Computed values

the aqueous half-reaction [Ce(C2H5NO2)(OH)(H2O)5]³⁺ + H2O + e⁻ ⇌ [Ce(C2H4NO2)(H2O)7]²⁺, ligand, in any protonation state: glycinate / LC-ωPBE-D3(BJ)/SMD//B3LYP-D4 with no outer waters and a literature proton hydration energy (remark: the same calculation in ωB97M-V/SMD missed its lab check; the method's mean absolute error on like measurements is 0.44 V) / E° vs SHE 1.92 V
aqueous half-reaction [Cu(OH)(H2O)5]²⁺ + H⁺ + e⁻ ⇌ [Cu(H2O)6]²⁺ / PBE0-D3(BJ)/SMD//B3LYP-D4 with no outer waters (remark: the same calculation in ωB97M-V/SMD missed its lab check; the method's mean absolute error on like measurements is 0.38 V; a ligand is largely a radical, so the oxidation state is only formal) / E° vs SHE 2.77 V
the aqueous half-reaction [MoO2(H2O)4]²⁺ + e⁻ ⇌ [MoO(OH)2(H2O)3]⁺ / r²SCAN-D4/SMD//B3LYP-D4 with no outer waters and a literature proton hydration energy (remark: the same calculation in ωB97M-V/SMD missed its lab check; the method's mean absolute error on like measurements is 0.26 V) / E° vs SHE 0.75 V
aqueous half-reaction [Sn(OH)2(H2O)4]²⁺ + 2 H⁺ + 2 e⁻ ⇌ [Sn(H2O)5]²⁺ + H2O / DLPNO-CCSD(T)/CBS//B3LYP-D4 plus ωB97M-V/SMD solvation with no outer waters (remark: the same calculation in ωB97M-V/SMD missed its lab check; the method's mean absolute error on like measurements is 0.29 V) / E° vs SHE 0.44 V
half-reaction [Mn(OH)2(H2O)4]⁺(aq) + H⁺(aq) + e⁻ → [Mn(OH)(H2O)5]⁺(aq) / ωB97M-V/C-PCM//B3LYP-D4 with no outer waters (remark: the same calculation in ωB97M-V/SMD missed its lab check) / E° vs SHE 1.18 V
aqueous half-reaction [MoOF(OH)2(H2O)2] + e⁻ ⇌ [MoF(OH)4(H2O)]⁻ / PBE0-D3(BJ)/SMD//B3LYP-D4 with 12 explicit outer waters (remark: the method's mean absolute error on like measurements is 0.19 V) / E° vs SHE -0.68 V
aqueous half-reaction [SnCl(OH)3(H2O)2] + 2 H⁺ + 2 e⁻ ⇌ [SnCl(OH)(H2O)2] + 2 H2O / ωB97M-V/SMD//B3LYP-D4 with no outer waters (remark: this method missed its lab check; the method's mean absolute error on like measurements is 0.49 V) / E° vs SHE 0.33 V
aqueous half-reaction [RuF3(OH)(H2O)2] + e⁻ ⇌ [RuF3(OH)(H2O)2]⁻ / PBE0-D3(BJ)/SMD//B3LYP-D4 with 12 explicit outer waters (remark: the method's mean absolute error on like measurements is 0.19 V) / E° vs SHE 0.56 V
aqueous half-reaction [Cu(C3H4N2)2(H2O)4]²⁺ + e⁻ ⇌ [Cu(C3H4N2)2]⁺ + 4 H2O, ligand, in any protonation state: pyrazole / ωB97M-V/C-PCM//B3LYP-D4 with no outer waters and a literature proton hydration energy (remark: the same calculation in ωB97M-V/SMD missed its lab check) / E° vs SHE 0.90 V
aqueous half-reaction [Cu(HS)(H2O)4]⁺ + e⁻ ⇌ [Cu(HS)(H2O)] + 3 H2O, ligand, in any protonation state: sulfide / ωB97M-V/C-PCM//B3LYP-D4 with no outer waters and a literature proton hydration energy (remark: the same calculation in ωB97M-V/SMD missed its lab check) / E° vs SHE 1.02 V
the aqueous half-reaction [Sn(OH)3(H2O)3]⁺ + 2 H⁺ + 2 e⁻ ⇌ [Sn(OH)(H2O)3]⁺ + 2 H2O / ωB97M-V/C-PCM//B3LYP-D4 with no outer waters (remark: the same calculation in ωB97M-V/SMD missed its lab check) / E° vs SHE 0.39 V
the aqueous half-reaction [Sn(H2O)6]⁴⁺ + 2 e⁻ ⇌ [Sn(H2O)5]²⁺ + H2O / ωB97M-V/SMD//B3LYP-D4 with 12 explicit outer waters (remark: the method's mean absolute error on like measurements is 0.19 V) / E° vs SHE 0.47 V
aqueous half-reaction [SeO4]²⁻ + 2 H⁺ + 2 e⁻ ⇌ [SeO3]²⁻ + H2O / ωB97M-V/SMD//B3LYP-D4 with 12 explicit outer waters plus a DLPNO-CCSD(T) correction found without them (remark: the method's mean absolute error on like measurements is 0.09 V) / E° vs SHE 0.81 V
the aqueous half-reaction [Ir(OH)6]²⁻ + e⁻ ⇌ [Ir(OH)6]³⁻ / r²SCAN-D4/SMD//B3LYP-D4 with no outer waters and a literature proton hydration energy (remark: the same calculation in ωB97M-V/SMD missed its lab check; the method's mean absolute error on like measurements is 0.26 V) / E° vs SHE -1.38 V
the aqueous half-reaction [Ge(OH)4] + 2 H⁺ + 2 e⁻ ⇌ [Ge(OH)2(H2O)] + H2O / ωB97M-V/SMD//B3LYP-D4 with 12 explicit outer waters plus a DLPNO-CCSD(T) correction found without them (remark: the method's mean absolute error on like measurements is 0.09 V) / E° vs SHE -0.29 V
aqueous half-reaction [Ru(H2PO4)(H2O)5]²⁺ + e⁻ ⇌ [Ru(H2PO4)(H2O)5]⁺, ligand, in any protonation state: phosphate / r²SCAN-D4/SMD//B3LYP-D4 with no outer waters and a literature proton hydration energy (remark: the same calculation in ωB97M-V/SMD missed its lab check; the method's mean absolute error on like measurements is 0.26 V) / E° vs SHE 0.11 V
the aqueous half-reaction [Sn(C6H4O2)(OH)2(H2O)2] + 2 H⁺ + 2 e⁻ ⇌ [Sn(C6H4O2)(H2O)2] + 2 H2O, ligand, in any protonation state: catecholate / r²SCAN-D4/SMD//B3LYP-D4 with 12 explicit outer waters (remark: the method's mean absolute error on like measurements is 0.30 V) / E° vs SHE 0.00 V
reduction half-cell [Au(OH)2(H2O)2]⁺ + 2 e⁻ ⇌ [Au(OH)2]⁻ + 2 H2O (aqueous) / LC-ωPBE-D3(BJ)/SMD//B3LYP-D4 with no outer waters and a literature proton hydration energy (remark: the same calculation in ωB97M-V/SMD missed its lab check; the method's mean absolute error on like measurements is 0.44 V) / E° vs SHE 1.07 V
aqueous half-reaction [Co(C2H3N3)(H2O)5]³⁺ + e⁻ ⇌ [Co(C2H3N3)(H2O)5]²⁺, ligand, in any protonation state: 1,2,4-triazole / ωB97M-V/SMD//B3LYP-D4 with no outer waters and a literature proton hydration energy (remark: this method missed its lab check; the method's mean absolute error on like measurements is 0.49 V) / E° vs SHE 2.59 V
half-reaction [VOCl2(H2O)3]⁺(aq) + H⁺(aq) + e⁻ → [VCl2(OH)(H2O)3]⁺(aq) / PBE0-D3(BJ)/SMD//B3LYP-D4 with 12 explicit outer waters (remark: the method's mean absolute error on like measurements is 0.19 V) / E° vs SHE 1.20 V
aqueous half-reaction [CrO2F3(OH)]²⁻ + 3 H⁺ + 3 e⁻ ⇌ [CrF3(OH)2(H2O)]²⁻ / r²SCAN-D4/SMD//B3LYP-D4 with no outer waters (remark: the same calculation in ωB97M-V/SMD missed its lab check; the method's mean absolute error on like measurements is 0.26 V) / E° vs SHE 1.06 V
the aqueous half-reaction [Cu(S2O3)(H2O)3] + e⁻ ⇌ [Cu(S2O3)(H2O)3]⁻, ligand, in any protonation state: thiosulfate / PBE0-D3(BJ)/SMD//B3LYP-D4 with no outer waters and a literature proton hydration energy (remark: the same calculation in ωB97M-V/SMD missed its lab check; the method's mean absolute error on like measurements is 0.38 V) / E° vs SHE 0.34 V
aqueous half-reaction [MoF4(H2O)2] + e⁻ ⇌ [MoF4(H2O)2]⁻ / LC-ωPBE-D3(BJ)/SMD//B3LYP-D4 with no outer waters and a literature proton hydration energy (remark: the same calculation in ωB97M-V/SMD missed its lab check; the method's mean absolute error on like measurements is 0.44 V; a structure keeps a stray imaginary mode) / E° vs SHE -0.29 V
aqueous half-reaction [RuO(OH)4] + H2O + 2 H⁺ + 2 e⁻ ⇌ [Ru(OH)4(H2O)2] / ωB97M-V/SMD//B3LYP-D4 with 12 explicit outer waters (remark: the method's mean absolute error on like measurements is 0.19 V; a structure keeps a stray imaginary mode) / E° vs SHE 1.45 V
aqueous half-reaction [MoF2(OH)2(H2O)2] + H⁺ + e⁻ ⇌ [MoF2(OH)(H2O)3] / ωB97M-V/C-PCM//B3LYP-D4 with no outer waters (remark: the same calculation in ωB97M-V/SMD missed its lab check) / E° vs SHE -0.25 V
aqueous half-reaction [Cu(C3H3NS)(H2O)5]²⁺ + e⁻ ⇌ [Cu(C3H3NS)(H2O)3]⁺ + 2 H2O, ligand, in any protonation state: thiazole / ωB97M-V/SMD//B3LYP-D4 with no outer waters and a literature proton hydration energy (remark: this method missed its lab check; the method's mean absolute error on like measurements is 0.49 V) / E° vs SHE 0.74 V
aqueous half-reaction [Ru(CH3N5)(OH)(H2O)4]²⁺ + e⁻ ⇌ [Ru(CH2N5)(H2O)5]⁺, ligand, in any protonation state: 5-aminotetrazolate / PBE0-D3(BJ)/SMD//B3LYP-D4 with 12 explicit outer waters (remark: the method's mean absolute error on like measurements is 0.19 V) / E° vs SHE 0.13 V
aqueous half-reaction [MoO3(OH)]⁻ + 2 H2O + e⁻ ⇌ [MoO(OH)5]²⁻ / r²SCAN-D4/SMD//B3LYP-D4 with 12 explicit outer waters (remark: the method's mean absolute error on like measurements is 0.30 V) / E° vs SHE -1.18 V
aqueous half-reaction [FeCl4]⁻ + e⁻ ⇌ [FeCl4]²⁻ / PBE0-D3(BJ)/SMD//B3LYP-D4 with no outer waters and a literature proton hydration energy (remark: the same calculation in ωB97M-V/SMD missed its lab check; the method's mean absolute error on like measurements is 0.38 V) / E° vs SHE 0.27 V
the aqueous half-reaction [VO(OH)(H2O)4]⁺ + H⁺ + e⁻ ⇌ [V(OH)2(H2O)4]⁺ / ωB97M-V/SMD//B3LYP-D4 with 12 explicit outer waters (remark: the method's mean absolute error on like measurements is 0.19 V) / E° vs SHE 0.64 V
aqueous half-reaction [Co(OH)4(H2O)2]⁻ + e⁻ ⇌ [Co(OH)4]²⁻ + 2 H2O / r²SCAN-D4/SMD//B3LYP-D4 with no outer waters and a literature proton hydration energy (remark: the same calculation in ωB97M-V/SMD missed its lab check; the method's mean absolute error on like measurements is 0.26 V) / E° vs SHE -0.10 V
aqueous half-reaction [RuF6]²⁻ + e⁻ ⇌ [RuF6]³⁻ / ωB97M-V/SMD//B3LYP-D4 with 12 explicit outer waters (remark: the method's mean absolute error on like measurements is 0.19 V) / E° vs SHE 0.67 V